With SevenNet-0 (machine-learned potential), we obtain for tetragonal BaPbHf2O6 (P4/mmm, tetragonal) a lowest zone-center optical phonon frequency (negative if imaginary) of -85.83 cm^-1. With PBE, we obtain for trigonal Zn3Se2Te (P-3m1, trigonal) a DOS within ~0.2 eV of EF of 0.261 states/eV per atom. Calculations on trigonal Hf2ZrS6 (P-3m1, trigonal) with SevenNet-0+D3(BJ) (machine-learned potential) yield a volume per atom of 21.6 A^3/atom. Calculations on orthorhombic Ru2CoPtAl4 (Cmmm, orthorhombic) with MACE-MPA-0 (machine-learned potential) yield a volume per atom of 13.4 A^3/atom. With LDA, we obtain for monoclinic SbGaSe2Te (Pm, monoclinic) (uniaxial strain ε = +4.5% along [100]) a DOS within ~0.2 eV of EF of 0.291 states/eV per atom. Calculations on orthorhombic titanium monosilicide (TiSi) (Cmmm, orthorhombic) (biaxially strained by +3% in the (010) plane) with PBEsol (remark: without LO-TO splitting) yield a highest phonon wavenumber at q = 0 (without LO–TO splitting) of 339 cm^-1. With r2SCAN, we obtain for tetragonal CaPd2As2 (I4/mmm, tetragonal) (biaxially strained by -1.5% in the (001) plane) a cell length a of 4.240 Å, a c-axis lattice parameter of 10.39 Å, a calculated density of 7.156 g cm⁻³, an average distance from each atom to its closest neighbor of 2.639 Å, a shortest Ca nearest-neighbour distance of 3.240 Å and a distance from Ca to its farthest first-shell neighbor of 3.354 Å. Experiment gives unstrained CaPd2As2 (I4/mmm) a = 4.299, c = 10.102 Å. Calculations on hexagonal dinickel germanide (Ni2Ge) (P63/mmc, hexagonal) (biaxially strained by +1% in the (0001) plane) with PBE yield a cell length a of 4.068 Å, a c-axis lattice parameter of 5.058 Å, a calculated density of 8.705 g cm⁻³, an average distance from each atom to its closest neighbor of 2.409 Å, a shortest Ni nearest-neighbour distance of 2.349 Å and a distance from Ni to its farthest first-shell neighbor of 2.668 Å. Measurements on unstrained Ni2Ge (B8_1, P63/mmc) find a = 3.934, c = 5.056 Å. Calculations on monoclinic Ag2BaSnS4 (C2/m, monoclinic) with PBEsol yield a theoretical band gap Eg of 0.00 eV. Experimentally, Ag2BaSnS4 (orthorhombic, I222) has a band gap of 1.77 eV (single crystal). Calculations on monoclinic Ba4InNbO8 (C2/m, monoclinic) (biaxially strained by +1% in the (100) plane) with PBE (remark: doubtful) yield an average electron effective mass of 2.05 mₑ. With PET-OMat-S (machine-learned potential), we obtain for HfNbAl6 (C2/m) a bulk modulus B of 115 GPa. Calculations on monoclinic ordered Hf0.5Ti0.5NbC2 (C2/m, monoclinic) (biaxially strained by +2.4% in the (001) plane) with PBE yield a volume per atom of 11.8 A^3/atom. Calculations on monoclinic MnFeCoNi (P2/m, monoclinic) (biaxially strained by -2.25% in the (001) plane) with MEAM (force field) yield a volume per atom of 11.2 A^3/atom. With r2SCAN, we obtain for a freestanding sheet of BeSiCTe (remark: doubtful) an electron affinity of 4.52 eV. Calculations on trigonal lanthanum scandium oxide (LaScO3) (P3m1, trigonal) with SevenNet-0 (machine-learned potential) yield a C11 of 148.1 GPa, a C12 of 146.8 GPa, a C13 of 52.14 GPa, a C33 of 96.00 GPa and a C44 of 42.11 GPa. Calculations on monoclinic ordered Sn0.25Si0.5Ge0.25O2 (C2, monoclinic) with PBEsol yield a volume per atom of 15.2 A^3/atom. Calculations on a freestanding sheet of Ga6Te3Se2S (uniaxial ε = +6% along the shortest lattice translation) with PBE yield a strain-induced change in total energy of 19.40 meV atom⁻¹ and a uniaxial stress as force per unit width (positive for tension) of 2.997 N/m. With PBE, we obtain for monoclinic Ti3CoSi4 (Pm, monoclinic) a DOS within ~0.2 eV of EF of 0.574 states/eV per atom. Calculations on B2 CoFe (Pm-3m, cubic) with EAM (force field) yield a total energy with respect to the C2/m structure of 7.40 meV atom⁻¹. With PBE, we obtain for monoclinic PtPdGeSi (P21, monoclinic) a calculated density of 9.954 g cm⁻³, an average distance from each atom to its closest neighbor of 2.470 Å, a cell length a of 4.909 Å, a cell length b of 4.632 Å, a c-axis lattice parameter of 5.999 Å and an interaxial angle β in the conventional cell of 100.4 deg. With PET-OMAD-S (machine-learned potential), we obtain for orthorhombic ordered Sn0.7Si0.3 (Imm2, orthorhombic) a Voigt–Reuss–Hill shear modulus of 16.40 GPa, a Young's modulus E in the Hill approximation of 45.08 GPa, a Voigt-Reuss-Hill Poisson ratio ν_VRH of 0.374, a longitudinal wave velocity of the polycrystalline aggregate of 3.580 km/s, a polycrystalline shear wave velocity of 1.605 km/s and a Debye temperature derived from elastic moduli of 187.2 K. With PBEsol, we obtain for tetragonal HfGe5N8 (I-4, tetragonal) an average electron effective mass of 0.22 mₑ. Calculations on orthorhombic ordered Mg0.75Zn0.25O (Cmmm, orthorhombic) (uniaxial strain ε = -2.4% along [010]) with PET-OMat-S (machine-learned potential) (remark: without LO-TO splitting) yield a highest phonon wavenumber at q = 0 (without LO–TO splitting) of 560 cm^-1. With LDA, we obtain for hexagonal TiReS4 (P-6m2, hexagonal) (at the lattice parameters of WReS4) a net magnetization of 0.00 Bohr magnetons per atom. Calculations on Cu5As (R32) with SevenNet-l3i5 (machine-learned potential) yield a C44 of 24.67 GPa. Calculations on hexagonal LiC12 (P6/mmm, hexagonal) (uniaxial strain ε = -1.2% along [1-100]) with PBE+D3(BJ) yield a volume per atom of 8.5 A^3/atom. Calculations on InGa3Al2P6 (P-4m2) (-2% biaxial strain in the (110) plane) with PBEsol yield an out-of-plane strain normal to (110) of 1.932 %. With PBE, we obtain for trigonal copper(I) gallium oxide (CuGaO2) (P3m1, trigonal) an enthalpy of formation of -1.01 eV per atom. Calculations on calomel (mercury monochloride) (at the lattice parameters of HgBr) with LDA yield a theoretical band gap Eg of 2.56 eV. Experimentally, unstrained HgCl (I4/mmm) has a band gap of 3.5 eV. With PBE, we obtain for orthorhombic TiSi2O6 (C222, orthorhombic) (under 12 GPa) a volume per atom of 14.5 A^3/atom. Calculations on GeSiN2O (P21) (+1.5% biaxial strain in the (010) plane) with PBE+D3 yield a theoretical minimum direct band gap of 3.638 eV. Calculations on Mo3Ru3Co (R3m) (+3% biaxial strain in the (0001) plane) with PBEsol yield a volume per atom of 14.4 A^3/atom.